{"formula": "4H-PbI2", "xc": "r2SCAN+rVV10", "EFG Vzz (Pb) [×10²¹ V/m²]": 1.54, "EFG asymmetry parameter η at the Pb site": 0.00}
{"formula": "KGa", "sg": "Pnma", "xc": "r2SCAN", "EFG Vzz (K) [×10²¹ V/m²]": -1.90, "EFG asymmetry parameter η at the K site": 0.49, "magnitude of e²qQ/h at the K site [MHz]": 2.77, "highest nuclear quadrupole resonance frequency of potassium [MHz]": 1.44, "EFG Vzz (Ga) [×10²¹ V/m²]": -11.4, "EFG asymmetry parameter η at the Ga site": 0.13}